{"compound": "orthorhombic Si₂CN₄", "space_group": "Aea2", "system": "Mo(Si)", "method": "HSE06", "distance from the Mo atom to its nearest neighbour, N (charge -1) [Å]": 2.03, "displacement of the Mo atom from the lattice site (charge -1) [Å]": 0.43, "distance from the Mo atom to its nearest neighbour, N (charge -2) [Å]": 2.00, "displacement of the Mo atom from the lattice site (charge -2) [Å]": 0.73, "distance from the Mo atom to its nearest neighbour, N (charge -3) [Å]": 1.73, "displacement of the Mo atom from the lattice site (charge -3) [Å]": 1.03}